Calculated properties

K₃LaBi₂S₆ (space group C2/m, monoclinic) | r2SCAN+rVV10 | distance between the nearest bismuth and sulfur atoms 2.85 Å | distance between the nearest lanthanum and sulfur atoms 2.90 Å | distance between the nearest potassium and sulfur atoms 3.15 Å
SrIrCu₂ (space group R3m, rhombohedral) | r²SCAN | distance between the nearest iridium and copper atoms 2.47 Å | Cu–Cu nearest-neighbor distance 2.50 Å | distance between the nearest strontium and copper atoms 2.85 Å